DFT results

formula; space group; system; method; remark; result
orthorhombic Zn2CdMg3O6; C222; neutral interstitial F atom (F_i), 24 atoms per supercell; DFT (r2SCAN); -; "net spin moment of the cell 1 μB; largest spin moment on one atom 0.221 μB"
orthorhombic AlAgSSe; I212121; P-for-Se substitution (P_Se), substitution level 1/8; DFT (r2SCAN); -; "lattice constant a 5.779 Å; lattice constant b 5.902 Å; lattice constant c 10.64 Å; mean distance from the doped site to its 4 nearest neighbours 2.386 Å; change in volume per atom -0.599 %"
Zn2SiO4; I-42m; (100) surface, 9.4 Å film; hybrid DFT (HSE06); -; ionization potential 8.90 eV
hexagonal Cu2CaSi; P63/mmc; (10-10)-oriented surface, 7.0 Å thick film; DFT (r2SCAN); doubtful; density of states within about 0.2 eV of the Fermi level 0.229 states/eV per atom
tetragonal YCa3; P4/nmm; neutral Ca monovacancy (V_Ca) (site 1 of 3), 32 atoms per supercell; r²SCAN+SOC; -; density of states within about 0.4 eV of the Fermi level 1.219 states/eV per atom
CaMgInZn4; I-4m2; -; DFT (PBEsol); -; "density of states within about 0.4 eV of the Fermi level 0.359 states/eV per atom; energy of mixing from CaMg2Zn4 and CaIn2Zn4 in the I4/mmm structure -26.37 meV/atom"
trigonal Zn6Cd6S9Te2Se; P31m; -; DFT (PBEsol); -; volume 23.6 Å³ per atom
Ti2PtAgAl2; P-6m2; (11-20) surface, 4.4 Å film; hybrid DFT (HSE06); doubtful: it includes the strain energy of another functional's geometry; surface energy 1.67 J/m²